DFT results

HSE06 run on CoGa3 (space group P4_2/mnm) finished: calculated band gap = 0.00 eV; vs experiment: band gap = 0 eV (tetragonal, a metal, no gap)
LDA run on TiV2CrC4 (space group R3m), on the lattice of ZrV2CrC4 finished: net magnetic moment = 0.13 μB/atom